Simulation summary

Crystal; Space group; System; Method; Remark; Result
amorphous mixed oxide of indium, gallium and zinc in the atomic proportions 4:1:1; -; In atom (bonded to 5 O at 2.07 to 2.26 Å), sample 4, generated by quenching, no defect introduced; LAK on r2SCAN geometries; "such values missed their lab check, which had only other elements; a learned potential made the glass"; indium-115 quadrupolar coupling C_Q -192 MHz
bare Ir(111) surface; -; "C atom (in C14H17Ru; bonded to 3 H and C; 4.9 Å above the adsorbate-free surface's top heavy atom) of reacted Ru(EtCp)2 (split into C14H17Ru (on Ir) and H (on Ir)), coverage 0.98 × 10¹⁴ cm⁻²"; r2SCAN+rVV10; other products may be lower; "C–H bond length 1.09 angstrom; C-C bond distance 1.52 angstrom"
monoclinic HfO2; P21/c; interstitial C, net spin 0 μB at charge +4 and 1 μB at charge +3, in a metastable form at charge +3; DFT-r2SCAN; "one charge is never the lowest (negative U); such values missed their lab check"; "relaxation energy in charge state +4, from the equilibrium geometry of charge state +3 1.15 eV; Huang–Rhys factor S for relaxation in charge state +4 from the geometry of charge state +3 35; effective phonon energy ħΩ in charge state +4, along the +4/+3 configuration coordinate 28 meV; effective phonon energy ħΩ in charge state +3, along the +4/+3 configuration coordinate 26 meV"
interstitial H atom near the interface of a SiO2 layer on Si(110); -; depth 7.7 Å in Si (interface 1), bonded to 2 Si in charge state +1 and to 1 Si in charge state -1; DFT-HSE06; "one site in one model; shallow levels aren't counted"; "thermodynamically stable charge state with the Fermi level at the Si valence band maximum 1 e; charge state of lowest formation energy at the Si conduction band minimum -1 e"
aqueous cleavage of the Si-O bond of Si(CH=CH2)(OH)2-OSiH3 (a cluster model of a low-k film or a silane's monolayer) by HF with H3O⁺; -; with 3 extra water molecules treated explicitly, 1 mol L⁻¹ preassembled etchant, via an associative pathway; LC-ωPBE-D3(BJ)/SMD//B3LYP-D4; this method missed its lab check; "ΔG‡ at 25 °C (maximum rise in G from the reactants or any prior minimum) 68.7 kJ/mol; log₁₀(k_TST/s⁻¹) per bond (25 °C, [preassociated etchant] = 1 M) 0.7"
polar Pca2₁ phase of Hf0.5Zr0.5O2 with 6.25 cat.% Sc and compensating vacancies on 1.56% of O sites; -; (111)-oriented film, ε = +1% (biaxial), one Hf15Zr15Sc2O63 special quasirandom structure, monodomain, x1 along the long cell axis, x3 along P referenced to fluorite; r2SCAN+rVV10; not checked against measurements; "elastic stiffness coefficient c11 (Voigt notation) 352 GPa; elastic stiffness coefficient c22 (Voigt notation) 386 GPa; elastic stiffness coefficient c33 (Voigt notation) 388 GPa; elastic stiffness coefficient c23 (Voigt notation) 125 GPa; elastic stiffness coefficient c13 (Voigt notation) 102 GPa; elastic stiffness coefficient c12 (Voigt notation) 135 GPa"
aqueous conversion of [ZnCl3(H2O)]⁻ (tetrahedral, singlet) to [ZnCl3(H2O)2]⁻ (trigonal bipyramidal, singlet); -; reaction balanced with liquid water; LC-ωPBE-D3(BJ)/SMD//B3LYP-D4 with no outer waters; not checked against measurements; change in standard Gibbs free energy at 25 °C 23.7 kJ/mol
HZO; Pc; C at the O position (C_O), polar orthorhombic phase, Hf and Zr in alternate (001) planes, charge -1, spin 1/2, on the O site with 2 Hf and 2 Zr at a mean 2.19 Å, about C1 symmetry, nucleus: Zr with 6 O at 2.04 to 2.32 Å and 1 C at 2.19 Å, 2.19 Å from the atom with the most spin; DFT-HSE06; "this charge is never the stable one; the isotropic part lacks core polarization"; anisotropic component (A∥ − A_iso)/2 of the ⁹¹Zr hyperfine tensor -8.80 MHz
gas-phase dissociation BF3(py)⁺ (in loosely held pieces) → BF3 + pyridine⁺; -; py: pyridine; ωB97M-V//ωB97X-D3(BJ); not checked against measurements; energy of dissociation at 0 K 0.13 eV
gaseous CoCl(CO)3; -; name: tricarbonylchlorocobalt; ωB97M-V without VV10//ωB97X-D3(BJ); "not checked against measurements; a ground state's spin is unsure"; α_iso (static, electronic) 12.9 Å3
zinc-blende boron phosphide; -; Ru at an interstitial site (Ru_i), growth conditions chosen to minimise the dopant's formation energy, Ru chemical potential -0.66 eV referenced to the element; r2SCAN with HSE06 band edges; "a lower state may be missing; not checked against measurements"; "defect formation energy at the valence band maximum (q = +1) 5.43 eV; defect formation energy at the valence band maximum (q = 0) 6.20 eV; defect formation energy at the valence band maximum (q = -1) 7.91 eV; defect formation energy at the valence band maximum (q = -2) 10.29 eV; formation energy with the Fermi level at midgap 6.20 eV"
β-Si3N4(0001) with 6.0 NH2 and 6.0 NH per nm²; -; "band of the C-H stretch of CH3 bonded to N (the higher in wavenumber of 2 such; 2 modes per cell) at the reacting site after the step N-H* + SiMe2(NMe2)2 → N-SiMe2(NMe2)* + HNMe2, 1.5 nm² cell"; rev-vdW-DF2; "not checked against measurements; the product may have lower forms"; infrared band strength per cell for out-of-plane polarisation 3.6 km/mol
gaseous HfF2(NH3); -; name: amminedifluorohafnium; ωB97M-V//ωB97X-D3(BJ); the spin-orbit correction may lower a closed shell slightly too much; electronic energy difference (triplet minus singlet) 0.67 eV
W5Si3; I4/mcm; Si vacancy, site of multiplicity 8 and symmetry m.2m; r2SCAN + dilute-defect thermodynamics with r2SCAN vibrations; this method missed its lab check on diffusion in compounds; "log10 of the equilibrium defect concentration per lattice site at 400 °C in the stoichiometric crystal -12.5; lg c_d at thermal equilibrium, 400 °C, +0.2 at.% Si off stoichiometry, c_d per lattice site -16.3; lg c_d at thermal equilibrium, 400 °C, +0.2 at.% W off stoichiometry, c_d per lattice site -11.0"
CuAu-I ordered InGaAs2; P-4m2; As-on-In antisite defect (As_In), total spin moment of 0 μB in the +2 charge state and 1 μB in the +1 charge state; DD-r2SCAN; such values missed their lab check; photoluminescence linewidth at 0 K for recombination of a valence-band hole with the defect in charge state +1 0.13 eV
zinc-blende SiGe; F-43m; Ir at the Si position (Ir_Si), ordered alloy, lowest-energy configuration for each charge state; DFT-HSE06; "the same atoms are lower as another defect; the spin is unsure; not checked against measurements"; "formation energy change ΔE_form at the VBM for defect charge -1 and a -1.5% hydrostatic change in cell volume -10 meV; formation energy change ΔE_form at the VBM for defect charge -1 and a +1.5% hydrostatic change in cell volume 8 meV; formation energy shift for q = -1 at E_F = E_V under -2% in-plane biaxial strain on (001), energetically preferred orientation -338 meV; formation energy shift for q = -1 at E_F = E_V under +2% in-plane biaxial strain on (001), energetically preferred orientation -322 meV; change in defect formation energy at -1% strain under uniaxial stress along [110] for charge state -1, most favorable orientation, Fermi level at the VBM -123 meV; change in defect formation energy at +1% strain under uniaxial stress along [110] for charge state -1, most favorable orientation, Fermi level at the VBM -158 meV"